Simulation summary

## ordered TiNiSi$_{0.25}$Ge$_{0.75}$ (Pm, No. 6)
RPBE results
remark: doubtful: it includes the strain energy of another functional's geometry
formation energy: -0.68 eV/atom

## TiSiC2 (P63mc)
DFT-PBEsol results
volume: 11.6 Å³/atom